Crystal & Symmetry & System & Functional & Remark & Result \\
\hline
bare Mo(110) & - & surface Mo atom (bonded to H and 10 Mo, and to C and Pt of the adsorbate; 0.1 Å above the adsorbate-free surface's top heavy atom) beside intact adsorbed Pt(MeCp)Me3, coverage 0.89 per nm² & r2SCAN on r2SCAN+rVV10 geometries & partly dissociated, with a bond stretched by over 18% & Bader charge of Mo (ground state) 0.25 e; Bader charge of Mo (with the core hole, counting its charge) -0.20 e \\
clean Co(0001) & - & Mo atom (in ClMoO2; bonded to 2 O and Cl, and to 2 Co of the surface) of reacted MoO2Cl2 (split into ClMoO2 (on Co) and Cl (on Co)), areal coverage of 1.19 per square nanometer & r2SCAN on r2SCAN+rVV10 geometries & other products may be lower & Bader charge of Mo (ground state) 1.79 e; Bader charge of Mo (with the core hole, counting its charge) 1.36 e; local spin moment of Mo (ground state) -0.22 μB; local spin moment of Mo (with the core hole) 0.51 μB; adsorbate's gain of Bader electrons with the core hole (which overstates the charge transfer) 1.20 \\
fluorinated wurtzite ZnO(10-10), with 11.9 F per nm² & - & Mo atom (in ClMoO2; bonded to 2 O and Cl, and to O and F of the surface) of reacted MoO2Cl2 (split into ClMoO2 (on F, O and Zn) and Cl (on Zn)), areal coverage of 0.75 per square nanometer & r2SCAN on r2SCAN+rVV10 geometries & the surface is metastable, as it has a lower form; other products may be lower; less sure, as electrons probably drifted into a level that the hole pulls down & Bader charge of Mo (with the core hole, counting its charge) 2.29 e; adsorbate's gain of Bader electrons with the core hole (which overstates the charge transfer) 0.56 \\
hexagonal niobium nitride & P$\bar{6}$m2, No. 187 & point defect $\mathrm{Mo_{Nb}}$ & r²SCAN & - & Bader charge of Mo 1.22 e; magnetic moment of Mo 0.0 μB; relaxation volume -1.7 Å³; shortest Mo-N distance 2.21 Å; shortest Mo-Nb distance 2.87 Å \\
amorphous Si$_{3}$N$_{4}$ (NH$_{2}$: 4.3 nm⁻², NH: 4.3 nm⁻²) & - & Mo atom (in C6MoO6; bonded to 6 C) of reacted Mo(CO)6 (turned into C6H2MoNO6 (with NH2 from the slab, on Si)), areal coverage of 0.86 per square nanometer & r2SCAN on r2SCAN+rVV10 geometries & one small patch, and a learned potential made the glass; the surface is metastable, as it has a lower form; other products may be lower & Bader charge of Mo (ground state) 1.39 e; Bader charge of Mo (with the core hole, counting its charge) 1.09 e; adsorbate's gain of Bader electrons with the core hole (which overstates the charge transfer) 0.13 \\
added Mo atom in a-GeO$_{2}$ & - & q = +2, average of the lowest-energy sites of the cells & r²SCAN & a learned potential made the glass & Bader charge of Mo 2.55 e; net spin moment 1 μB \\
Mo adatom on a free-standing 1H-MoS$_{2}$ monolayer containing a single top-layer S vacancy & - & adsorption geometry, approach from the underside & r2SCAN+rVV10 & - & Bader charge of Mo 0.91 e; Hirshfeld moment of Mo 3.70 μB; net spin moment 4 μB; shortest Mo-S distance 2.41 Å; shortest Mo-Mo distance 2.90 Å \\
cubic titanium nitride & Fm$\bar{3}$m, No. 225 & point defect $\mathrm{Mo_{i}}$ & r²SCAN & - & Bader charge of Mo 0.70 e; magnetic moment of Mo 0.0 μB; relaxation volume 25.2 Å³; shortest Mo-N distance 1.95 Å; shortest Mo-Ti distance 2.09 Å \\
bare (010) surface of NiSi (space group Pnma, b < a and b < c) & - & Mo atom (in C5MoO5; bonded to 5 C, and to Si and 2 Ni of the surface) of reacted Mo(CO)6 (split into C5MoO5 (on Ni and Si) and CO (on Ni)), areal coverage of 0.89 per square nanometer & r2SCAN on r2SCAN+rVV10 geometries & the thin slab distorts; the surface is metastable, as it has a lower form; other products may be lower & Bader charge of Mo (ground state) 1.24 e; Bader charge of Mo (with the core hole, counting its charge) 0.89 e; adsorbate's gain of Bader electrons with the core hole (which overstates the charge transfer) 0.83 \\
molybdenum interstitial in amorphous SiOCN with 11% hydrogen & - & q = +1, mean over supercells & r²SCAN & the glass is a bond-switching model & Bader charge of Mo (at the transition state of migration) 0.94 e; net spin moment (at the transition state of migration) 3.7 μB; distance from Mo to its nearest atom (at the transition state of migration) 2.13 Å; strain energy of the glass (at the transition state of migration) 1.70 eV \\
Mo(110)/monoclinic HfO$_{2}$(010)/Mo(110) with an excess of 5.6 O atoms nm⁻² & - & Mo atom (bonded to 14 Mo at 2.67 to 3.20 Å; 4.4 Å into the electrode from the electrode's outer plane) in a stack & r²SCAN & one small model of the interface & Bader charge of Mo (ground state) -0.01 e \\
α-cristobalite SiO2(101) with 4.9 single silanols per nm² & - & Mo atom (in Cl2H2MoNO; bonded to O, N and 2 Cl, and to O of the surface) of the adsorbed product of the step O-MoOCl3* + NH3 → O-MoOCl2(NH2)* + HCl (earlier: MoOCl4 binds at O-H and loses Cl as HCl), coverage 0.61 per nm² & r2SCAN on r2SCAN+rVV10 geometries & the product may have lower forms; less sure, as electrons probably drifted into a level that the hole pulls down & Bader charge of Mo (with the core hole, counting its charge) 2.21 e; adsorbate's gain of Bader electrons with the core hole (which overstates the charge transfer) 0.33 \\